First-principles data

## Ag$_2$Ba$_2$SSe$_4$Ti [Cm]
PET-OMAD-S (machine-learned potential) results
E$_f$: -1.17 eV/atom

## Ni$_5$Pd [P$\bar{6}$2m]
EAM (force field) results
C44: 46.87 GPa
ν$_{VRH}$: 0.324
longitudinal sound velocity v$_l$ (polycrystalline): 5.005 km s⁻¹
polycrystalline shear wave velocity: 2.552 km s⁻¹
θ$_D$ from the mean sound velocity: 374.6 K

## AlGaMn [P4$_2$/mmc]
DFT-LDA results
average DOS within approximately ±0.2 eV of the Fermi level: 0.584 states/eV per atom
spin polarization near E$_F$: 3.00 %
largest local magnetic moment (spin contribution): 1.367 μ_B

## Bi$_2$NbSi$_2$Zr [P4mm], uniaxial strain ∥ [001]: +2.4%, transverse dimensions constant
vdW-DF-cx results
computed bandgap energy: 0.00 eV